Formula	Space group	Functional	Formation energy [eV/atom]
Y2CdO4	Fd-3m	r2SCAN+U	-3.1